When BHOH adsorbed on the Ru (0001) facet is calculated with rev-vdW-DF2 (remark: a bond is so stretched that an adsorbate may be little more than its pieces), the net Bader charge on the adsorbate is -0.05 e, the work function change on adsorption (one adsorbate per 1.02 nm²) is -0.12 eV and the highest harmonic wavenumber of the adsorbate is 3676 cm-1.